Computed values

When a calcium substitutional on gallium (CaGa) in β-Ga₂O₃ (charge 0, spin 1/2, on the Ga site with 6 O at a mean 2.00 Å, about C1 symmetry, nucleus: Ga with 6 O at 1.94 to 2.07 Å, 2.07 Å from the atom with the most spin) is calculated with PBEsol on HSE06 geometries, the CQ(⁶⁹Ga) is 10.3 MHz and the net spin within the atom's Voronoi cell is -0.004 electrons.